Simulation summary

monoclinic HfO2, N-Ta pair (N_O–Ta_Hf), oxygen site having 3 hafnium neighbours, mean distance 2.08 Å, excess of spin-up over spin-down worth 1 μB at charge +3 and 0 μB at charge +2, charge +2 relaxed to a metastable form by HSE06 (remark: one charge is never the lowest (negative U); the pair isn't bound at some charges; the host also self-traps holes; such barriers missed their lab check, and real ones can be far lower) => classical hole-capture energy barrier from the crossing of the configuration-coordinate curves, initial charge +2 0.05 eV, Marcus hole-capture barrier, q = +2 0.04 eV